compound & space group & case & functional & remark & result & measured \\
\hline
α-Si₃N₄ & - & Alᵢ center & G₀W₀@r²SCAN + r²SCAN relaxation energies & a lower state may be missing; the host's gap may be too narrow; not converged with the cell's size; not checked against measurements & trap level Et − Ev (2−/3−) 5.34 eV & - \\
GaAl₃P₄ & P4̄3m & Mo_{Al} center, an ordered alloy & DD-RSH-CAM & less sure for a partly filled d or f shell & trap level Et − Ev (+/0) 1.37 eV; donor ionization energy (+/0) 1.08 eV; acceptor ionization energy (0/−) 2.03 eV; trap depth Ec − Et (0/−) 0.42 eV & - \\
Si & - & Mnᵢ center, in its lowest form at each charge & HSE06 hybrid DFT & - & trap level Et − Ev (+/0) 0.97 eV; pressure coefficient of the energy separation from the VBM up to the (+1/0) level -23 meV/GPa; pressure coefficient of the depth of the (+1/0) charge transition level below the conduction band edge 5 meV/GPa & Si (Fd-3m): defect level above the valence band 0.75 eV (for Mn, donor (0/+), interstitial) \\
hexagonal BN & - & Pdᵢ center & HSE06 hybrid DFT & a lower state may be missing; less sure for a partly filled d or f shell; the host's gap may be too narrow; this method missed its lab check & trap level Et − Ev (+/0) 1.52 eV; donor ionization energy (+/0) 3.99 eV; trap level Et − Ev (0/2−) 5.10 eV; trap depth Ec − Et (0/2−) 0.41 eV & - \\
anatase (TiO₂) & - & Bi_{Ti} center & r²SCAN with HSE06 band edges & spin-orbit coupling matters here, and is left out; the host's gap is unsure; this method missed its lab check & trap level Et − Ev (+/−) 2.45 eV; trap depth Ec − Et (+/−) 1.18 eV & - \\
same-plane selenium divacancy in freestanding single-layer GeSe with the puckered structure & - & - & rev-vdW-DF2 & its spin or shape changed in this method; such values missed their lab check & trap level Et − Ev (2+/+) -0.49 eV; trap depth Ec − Et (2+/+) 1.68 eV; (+2/+1) charge transition level relative to the vacuum level -5.20 eV; trap level Et − Ev (−/2−) 1.12 eV; trap depth Ec − Et (−/2−) 0.06 eV; (-1/-2) charge transition level relative to the vacuum level -3.59 eV & - \\
cubic Y2O3 & Ia-3 & interstitial Pd & r²SCAN with HSE06 band edges & a lower state may be missing; less sure for a partly filled d or f shell; a charge may not be stable; the carriers may be the host's own; the host's gap may be too narrow & trap level Et − Ev (2−/3−) 5.57 eV; trap depth Ec − Et (2−/3−) 0.08 eV & - \\
4H-SiC & - & Y_{C} center, on the 2a site with 4 Si neighbours at a mean 1.89 Å & DD-RSH-CAM & this method missed its lab check & trap level Et − Ev (4+/3+) 0.63 eV; trap depth Ec − Et (4+/3+) 2.71 eV; trap level Et − Ev (3+/2+) 1.36 eV; trap depth Ec − Et (3+/2+) 1.98 eV; trap level Et − Ev (2+/+) 2.08 eV; trap depth Ec − Et (2+/+) 1.26 eV & - \\
ZnO & - & V_{O}–V_{O} pair, net spin 1 μB at charge +3 and 0 μB at charge +2 & HSE06 hybrid DFT & one charge is never the lowest (negative U); the pair isn't bound at some charges & trap level Et − Ev (3+/2+) 0.40 eV; trap depth Ec − Et (3+/2+) 2.14 eV & - \\
2H-MoSe₂ & P6₃/mmc & Zn_{Mo} center & DD-RSH-CAM & a charge may not be stable & trap level Et − Ev (+/0) 0.01 eV; donor ionization energy (+/0) 1.37 eV; acceptor ionization energy (0/−) 0.09 eV; trap depth Ec − Et (0/−) 1.30 eV & - \\
2H-MoTe₂ & - & Y_{Mo} center & r²SCAN+rVV10 with HSE06 band edges & the carriers may be the host's own; less sure for a partly filled d or f shell; this method missed its lab check & acceptor ionization energy (0/−) 0.47 eV; trap depth Ec − Et (0/−) 0.72 eV; trap level Et − Ev (−/2−) 0.80 eV; trap depth Ec − Et (−/2−) 0.39 eV & - \\
zinc-blende AlP & F-43m & interstitial Cu & r²SCAN with HSE06 band edges + a hydrogenic model with r²SCAN's band mass & a lower state may be missing; not converged with the cell's size; less sure for a partly filled d or f shell & trap level Et − Ev (+/0) 2.23 eV; donor ionization energy (+/0) 0.05 eV & - \\
hexagonal GeO₂ & - & As_{O} center & HSE06 hybrid DFT & the host's gap may be too narrow; not checked against measurements & trap level Et − Ev (3+/+) 2.37 eV; trap depth Ec − Et (3+/+) 3.49 eV; trap level Et − Ev (+/0) 3.12 eV; donor ionization energy (+/0) 2.74 eV; acceptor ionization energy (0/−) 4.56 eV; trap depth Ec − Et (0/−) 1.29 eV & - \\
α-AlF₃ & R3̄c & La_{Al} center & HSE06 hybrid DFT & less sure for a partly filled d or f shell; a charge may not be stable; the host's gap may be too narrow & trap level Et − Ev (+/0) 0.52 eV; donor ionization energy (+/0) 10.01 eV & - \\
W_Mo-V_S defect pair in a free-standing 2H-MoS₂ monolayer & - & - & dielectric-dependent range-separated hybrid r²SCAN & a charge is only barely stable; such values missed their lab check & trap level Et − Ev (+/0) 0.09 eV; donor ionization energy (+/0) 2.66 eV; (+1/0) charge transition level relative to the vacuum level -6.57 eV & - \\
MgO & - & Rh_{Mg} center & HSE06 hybrid DFT & less sure for a partly filled d or f shell; the host's gap may be too narrow & trap level Et − Ev (2+/+) 0.66 eV; trap depth Ec − Et (2+/+) 5.88 eV; trap level Et − Ev (+/0) 3.71 eV; donor ionization energy (+/0) 2.83 eV; acceptor ionization energy (0/−) 4.46 eV; trap depth Ec − Et (0/−) 2.08 eV & - \\
ScAl₇N₈ & Cm & Co_{Al} center, an ordered alloy, on the 2a site with 4 N neighbours at a mean 1.91 Å & DD-RSH-CAM & less sure for a partly filled d or f shell; the carriers may be the host's own; a charge may not be stable; this method missed its lab check & trap level Et − Ev (4+/+) 0.31 eV; trap depth Ec − Et (4+/+) 5.70 eV & - \\
interstitial oxygen in amorphous indium zinc oxide (In:Zn = 2:1) & - & at a site where it rests at charge 0 as a peroxide ion, with O bonded to In at 2.20 Å, In at 2.26 Å, and O bonded to In at 2.18 Å, In at 2.26 Å, In at 2.31 Å & HSE06 hybrid DFT & a learned potential made the glass; not checked against measurements, and a related check on crystals missed; one site in one model & trap level Et − Ev (0/2−) 1.50 eV & - \\
Pb₂ZrTiO₆ & R3m & Ru_{Ti} center & DD-RSH-CAM & less sure for a partly filled d or f shell; a charge may not be stable; the carriers may be the host's own & trap level Et − Ev (2−/4−) 4.11 eV; trap depth Ec − Et (2−/4−) 0.28 eV & - \\
HfZrO₄ & Pc & Mg_{Hf} center, an ordered alloy, in its lowest form at each charge & DD-r²SCAN & not checked against measurements & trap level Et − Ev (−/2−) 1.53 eV; pressure coefficient of the energy separation from the VBM up to the (-1/-2) level 7 meV/GPa; pressure coefficient of the depth of the (-1/-2) charge transition level below the conduction band edge 7 meV/GPa & - \\
single Hf atom adsorbed on a suspended 2H-WS₂ monolayer & - & - & HSE06 hybrid DFT & such values missed their lab check & trap level Et − Ev (2+/+) -0.07 eV; trap depth Ec − Et (2+/+) 2.44 eV; (+2/+1) charge transition level relative to the vacuum level -6.19 eV & - \\
ceria (CeO₂) & Fm3̄m & Mg_{Ce} center & r²SCAN with HSE06 band edges & r2SCAN misplaces the host's 4f levels; the host's gap may be too narrow; the carriers probably lie mostly on the host's atoms & trap level Et − Ev (+/0) 1.19 eV; donor ionization energy (+/0) 2.44 eV; trap level Et − Ev (0/2−) 1.46 eV; trap depth Ec − Et (0/2−) 2.17 eV & - \\
extra Sn atom on the surface of free-standing puckered monolayer SnSe & - & - & r²SCAN+rVV10 with spin–orbit coupling & an unsure charge correction; such values missed their lab check & trap level Et − Ev (−/2−) 1.41 eV; trap depth Ec − Et (−/2−) -0.11 eV; (-1/-2) charge transition level relative to the vacuum level -3.23 eV & - \\
rhombohedral GeTe & - & Alᵢ center & r²SCAN+rVV10 with HSE06 band edges & a charge may not be stable; a lower state may be missing; spin-orbit coupling matters here, and is left out; this method missed its lab check & trap level Et − Ev (3+/+) 0.16 eV; trap depth Ec − Et (3+/+) 0.56 eV & - \\
Ga_i in CDO (SiCOH), CH3/Si = 2/3 & - & mean over cells' lowest sites & PBEsol on r²SCAN geometries & not checked against measurements; the glass is a bond-switching model & trap level Et − Ev (+/0) 4.22 eV & - \\
t-Te & - & F_{Te} center & DD-RSH-CAM & an unsure finite-size correction; spin-orbit coupling matters here, and is left out; a charge may not be stable; this method missed its lab check & trap level Et − Ev (+/0) 0.12 eV; donor ionization energy (+/0) 0.33 eV; acceptor ionization energy (0/−) 0.12 eV; trap depth Ec − Et (0/−) 0.32 eV & - \\
an adatom of Sc on free-standing monolayer 2H-WSe2 & - & - & dielectric-dependent range-separated hybrid r²SCAN & the same atoms are lower as another defect; such values missed their lab check & trap level Et − Ev (+/0) 1.52 eV; donor ionization energy (+/0) 1.05 eV; (+1/0) charge transition level relative to the vacuum level -4.24 eV; acceptor ionization energy (0/−) 2.69 eV; trap depth Ec − Et (0/−) -0.11 eV; (0/-1) charge transition level relative to the vacuum level -3.08 eV & - \\
additional molybdenum atom in an amorphous Si-rich SiN:H matrix with 13 atomic percent hydrogen & - & mean over cells' lowest sites & r²SCAN+rVV10 on r²SCAN geometries & not checked against measurements; the glass is a bond-switching model; charge or spin leaves the guest in some cells; an electronic state is unsure; inside a band & trap level Et − Ev (4+/3+) -1.45 eV; trap level Et − Ev (3+/2+) -0.56 eV & - \\
Cl_O point defect in suspended monolayer SnO & - & - & r²SCAN+rVV10 & the same atoms are lower as another defect; an unsure charge correction; such values missed their lab check & trap level Et − Ev (−/2−) 3.43 eV; trap depth Ec − Et (−/2−) -0.02 eV; (-1/-2) charge transition level relative to the vacuum level -2.42 eV & - \\
rutile MgF2 & P42/mnm & Sn on Mg's site & G₀W₀@r²SCAN + r²SCAN relaxation energies & a charge may not be stable; the host's gap may be too narrow; not converged with the cell's size; not checked against measurements & trap level Et − Ev (+/0) 5.98 eV & - \\
yttrium aluminum garnet (Y₃Al₅O₁₂) & - & Siᵢ center & r²SCAN with HSE06 band edges & a lower state may be missing; the host's gap may be too narrow & trap level Et − Ev (2+/0) 5.19 eV; trap depth Ec − Et (2+/0) 1.06 eV & - \\
interstitial oxygen in amorphous indium gallium oxide (In:Ga = 3:1) & - & at a site where it rests at charge 0 as a peroxide ion, with O bonded to In at 2.09 Å, In at 2.23 Å, and O bonded to In at 2.20 Å, In at 2.22 Å & r2SCAN meta-GGA & a learned potential made the glass; not checked against measurements, and a related check on crystals missed; one site in one model & trap level Et − Ev (0/2−) 0.85 eV & - \\